Computed values

We ran DD-r2SCAN on interstitial B in monoclinic HfO2 in P21/c (net spin 1 μB at charge 0 and 0 μB at charge -1) (remark: one charge is never the lowest (negative U); such values missed their lab check) and found that its relaxation energy in charge state 0, from the equilibrium geometry of charge state -1 is 1.57 eV and its relaxation energy in charge state -1, from the equilibrium geometry of charge state 0 is 1.26 eV.